Compound  Space group  System  Functional  Result
BiRhSe  P213  rhodium-site ruthenium (Ru_Rh), 1-in-8 replacement  r2SCAN  lattice parameter along the a axis 6.336 angstrom; mean dopant–neighbour distance over the 6 closest atoms 2.609 angstrom; atomic volume change ΔΩ/Ω_0 -0.210 %
NiCo5  P-62m  -  PBEsol  lattice parameter along the a axis 4.257 angstrom; c 3.962 angstrom